| formula | case | method | remark | result |
|---|---|---|---|---|
| polar orthorhombic (Pca21) Hf0.5Zr0.5O2 with Sc on 6.25% of the cation sites and compensating vacancies on 1.56% of the O sites | (111) film at 0% biaxial strain, one quasi-random Hf15Zr15Sc2O63 cell, uniform polarization reversal through the tetragonal structure | DFT-PBEsol | not checked against measurements | switching barrier 46.2 meV per formula unit; energy of the reversed state relative to the start, with the dopants left in place 5.7 meV per formula unit; spontaneous polarization (half the charge switched along c) 50.7 μC/cm² |
| non-crystalline Ga₂O₃ | Ga atom (bonded to 5 O at 1.85 to 2.23 Å), quenched sample no. 3, free of defects | LAK on r2SCAN geometries | such values missed their lab check; a learned potential made the glass | quadrupole coupling C_Q of ⁷¹Ga -17.2 MHz |
| amorphous Si2N2O with 1.7 NH2, 3.4 OH and 3.4 NH per nm² | reaction O-H* + MoOCl4 → O-MoCl4(OH)*, 1.18 nm² cell | r2SCAN+rVV10 | this method missed its lab check on barriers; a higher saddle may lie on the way; its edge-sharing tetrahedra may be unusually reactive; one patch of a glass that a learned potential made; the slab has a lower form | activation barrier (from the adsorbed state) 0.73 eV; transition-state energy (relative to the separated reactants) -0.40 eV |
| HCO on F-precovered Mo(110) (10.7 F/nm²) | lateral cell area: 1.12 nm² | RPBE//rev-vdW-DF2 | the same calculation in rev-vdW-DF2 missed its lab check on clean surfaces; the layer rearranges into a higher form than its reference, and a lower one may exist; the layer has a lower arrangement that the search missed | formation energy (against CH4(g), H2O(g) and H2(g)) 1.15 eV; change in adsorption energy from the clean surface (positive if weaker) 0.19 eV |
| amorphous SiO2 with 4.1 OH per nm² | reaction [C2H3O2]* + Ru(EtCp)2 → EtCp* + [C2H3O2]Ru(EtCp) (Ru(EtCp)2 = bis(ethylcyclopentadienyl)ruthenium) at a full inhibitor layer of acetic acid (bound by AcOH + OH* → C2H3O2* + H2O; 3.4 per nm²), 1.45 nm² cell | rev-vdW-DF2//r2SCAN+rVV10 | not checked against measurements; from a constrained structure, not a true saddle; one patch of a glass that a learned potential made; the slab has a lower form | transition-state energy (relative to the separated reactants) 2.23 eV; activation barrier (from the adsorbed state) 2.97 eV |
| β-Si₃N₄(0001) with 6.0 NH₂/nm² and 6.0 NH/nm² | band of the wag of NH2 bonded to two Si (one mode per cell) at the reacting site after the step N-MoF5* + NH3 → N-MoF4(NH2)* + HF (earlier: MoF6 binds at N-H and loses F as HF; one surface proton had also moved), A_cell = 1.5 nm² | DFT-PBEsol | not checked against measurements; the product may have lower forms | infrared intensity (per cell, field normal to the surface) 8.9 km/mol |
| gaseous HfCl3(NH3)⁻ | singlet, anion of: amminetrichlorohafnium | ωB97X-D3(BJ) | - | shortest Hf-Cl distance (center to ligand) 2.406 Å; longest Hf-Cl distance (center to ligand) 2.445 Å; Hf-N distance 2.348 Å; smallest Cl-Hf-Cl angle 101 degrees; largest Cl-Hf-Cl angle 157 degrees; smallest Cl-Hf-N angle 79 degrees |
| dimer-reconstructed Si(100)-(2×1) surface with each dimer atom capped by one F | etch step (*Si)SiF3 + HF(g) → *SiH + SiF4(g) (HF breaking the last Si-Si back bond; once the site has reacted with 2 F2; Ge in place of one of the site's Si neighbours), A = 1.18 nm² per surface cell | rev-vdW-DF2//r2SCAN+rVV10 | not checked against measurements | adsorption energy before reaction (negative if bound) -0.20 eV; reaction energy (from the separated reactants to the separated products) -1.31 eV; reaction energy (from the separated reactants to the adsorbed products, before desorption) -1.63 eV; desorption energy of the gaseous product 0.32 eV |
| the aqueous equilibrium [Zn(H2O)6]²⁺ + C2H7NO ⇌ [Zn(C2H7NO)(H2O)4]²⁺ + 2 H2O | ligand, in any protonation state: ethanolamine | ωB97M-V/SMD//B3LYP-D4 with 12 explicit outer waters | this method missed its lab check; the method's mean absolute error on like measurements is 1.8 log units | log10 of the binding constant at 25 °C 5.8; standard Gibbs energy of reaction at 25 °C -33.1 kJ/mol |
| HfCl₄ on the bare AlN(101̄0) surface | undissociated, 1.08 molecules/nm² | r2SCAN+rVV10 | - | deformation energy of the surface 2.45 eV; deformation energy of the adsorbate 4.90 eV; interaction energy of the deformed adsorbate and surface -12.56 eV; nonlocal dispersion term of the adsorption energy -0.65 eV; zero-point energy change on adsorption 0.04 eV; highest harmonic wavenumber of the adsorbate 351 cm-1 |
| one K atom on free-standing monolayer 1H-MoS2 with Re in place of one Mo | where it lands | r2SCAN+rVV10 | - | Bader charge of K 0.91 e; Hirshfeld moment of K 0.00 μB; net spin moment 0 μB; shortest K-S distance 3.10 Å |
| initially unpassivated nickel (111) surface with hydrogen adsorbed to an areal density of 28.9 atoms/nm² | A = 0.62 nm² per surface cell | r2SCAN+rVV10 | from a provisional projection | mean ICOHP of the intact back bonds to Ni before the modification (surface Ni bonded to 1 H of the added atoms) -1.01 eV; mean ICOHP of the intact back bonds to Ni after the modification (surface Ni bonded to 1 H of the added atoms) -0.93 eV |
| polar orthorhombic (Pca21) Hf0.5Zr0.5O2 with Nb on 6.25% of the cation sites and N on 3.12% of the anion sites | stress-free, one quasi-random Hf15Zr15Nb2O62N2 cell | r2SCAN+rVV10 | - | mean Born effective charge of Nb 6.05 e; mean Born effective charge of Hf 5.26 e; mean Born effective charge of Zr 5.38 e; mean Born effective charge of O -2.67 e; mean Born effective charge of N -3.23 e |
| ZnO:F (P6₃mc) with [F] = 8.8×10²⁰ cm⁻³ (2.08% of O sites) | neutral dopants in a periodic supercell, undoped r2SCAN lattice parameters, without SOC | TASK on r2SCAN geometries | not checked against measurements | band velocity relative to the undoped band's (corrected for the array's band folding, at the Fermi surface) 0.99; spectral weight kept by the unfolded band (at the Fermi surface) 99 %; share of the band on F (at the Fermi surface) 0.6 %; share of the band on the replaced atom before doping (at the Fermi surface) 1.1 % |
| aqueous conversion of [Cu(C5H7O2)(H2O)4]⁺ (octahedral, doublet, ligand bound by 2 carbonyl O) to [Cu(C5H7O2)(H2O)3]⁺ (square pyramidal, doublet, ligand bound by 2 carbonyl O) | balanced by liquid water; ligand, in any protonation state: acetylacetonate | ωB97M-V/SMD//B3LYP-D4 with 12 explicit outer waters and a learned potential's vibrations | not checked against measurements; unsure by about 10 kJ/mol | standard Gibbs energy change at 25 °C 5.0 kJ/mol |
| Sn–O bond-breaking reaction between HF₂⁻ and Sn(OH)₃-OSi(OH)₃ (tin silicate in the cluster approximation) under aqueous conditions | pathway with the entering group first bound to the metal, at 1 M etchant with 3 more explicit waters | ωB97M-V/SMD//B3LYP-D4 | this method missed its lab check; the change with temperature is unreliable; the metal has fewer neighbors than in many solids, so may react far more easily than its film; the metal may hold too few waters; ωB97M-V's barriers on metals are below measured ones; forms with a further bridge, which can be much lower, were left out | Gibbs energy barrier at 80 °C (largest rise from the reactants or any minimum reached first) 53.0 kJ/mol; log10 of the Eyring rate per bond in s⁻¹ (80 °C, 1 mol/L of etchant) 5.0 |
| amorphous indium zinc oxide with an atomic In:Zn ratio of 1:1 | In atom (bonded to 5 O; 3.51 Å from the defect) at an O vacancy holding one H (charge +1; as H on metal; the missing O was bonded to 1 In and 3 Zn; nearest metals Zn at 1.7 Å, In at 2.2 Å, Zn at 2.4 Å, Zn at 2.5 Å and In at 3.3 Å) | HSE06 on r2SCAN geometries | such values missed their lab check, which had only other elements; a learned potential made the glass | quadrupole coupling C_Q of ¹¹⁵In 174 MHz |
| gaseous Mo(CO)2(PMe3) | name: dicarbonyl(trimethylphosphine)molybdenum | PBE0-D3(BJ)//ωB97X-D3(BJ) | not checked against measurements | vertical ionization energy 6.84 eV; adiabatic ionization energy 6.52 eV; vertical electron affinity 0.78 eV; adiabatic electron affinity 0.84 eV; anion vertical detachment energy 0.87 eV |
| Hf₀.₅Zr₀.₅O₂ in space group Pca2₁ (No. 29) | Hf₁₆Zr₁₆O₆₄ SQS (one configuration), (001) film, in-plane strain -1% biaxial, single domain, long axis labelled 1, polarization axis labelled 3 with its sense taken from the fluorite parent | DFT-r2SCAN | not checked against measurements | elastic constant C44 94 GPa; elastic constant C55 96 GPa; elastic constant C66 140 GPa |
| SiHN(C(CH₃)(NCH₃))(CH₃)* → Me-amd* + SiH* on the Ru/Si-terminated (110) surface of CsCl-type RuSi | Me-amd: N,N'-dimethylacetamidinate | r2SCAN+rVV10//rev-vdW-DF2 | not checked against measurements | reaction energy (each species adsorbed separately) 0.19 eV |
| loss of Br⁻ from CrOBr₃ on gas-phase electron attachment to leave neutral CrOBr₂ | - | CCSD(T)//ωB97X-D3(BJ) | not checked against measurements; some of this molecule's thresholds have a large triples correction; spin-contaminated | thermochemical threshold energy at 0 K -1.44 eV |
| a-In–Ga–Zn–O with cation ratio In:Ga:Zn = 4:2:3 | O atom (bonded to 2 In and 1 Zn; 3.03 Å from the defect) at an O vacancy (charge 0; the missing O was bonded to 1 In, 1 Ga and 1 Zn; nearest metals Ga at 1.6 Å, Zn at 1.7 Å, In at 2.3 Å, In at 3.0 Å and Zn at 3.1 Å) | HSE06 on r2SCAN geometries | such values missed their lab check; a learned potential made the glass | quadrupole coupling C_Q of ¹⁷O 5.39 MHz |
| a-In–Ga–Zn–O with cation ratio In:Ga:Zn = 2:1:1 | O atom (bonded to 2 In and 1 Ga; 3.99 Å from the defect) at an O vacancy (charge +2; the missing O was bonded to 4 In; nearest metals In at 2.1 Å, In at 2.5 Å, In at 2.6 Å, In at 2.7 Å and Zn at 3.6 Å) | LAK on r2SCAN geometries | such values missed their lab check; a learned potential made the glass | quadrupole coupling C_Q of ¹⁷O 4.37 MHz |
| wz-AlN with a cation-site La concentration of 8.33% | (0001) film, -2% biaxial strain, one Al₄₄La₄N₄₈ SQS, single-domain | DFT-PBEsol | the same calculation in r2SCAN+rVV10 missed its lab check | piezoelectric constant d33,f of a clamped film (along its normal) 3.56 pm/V |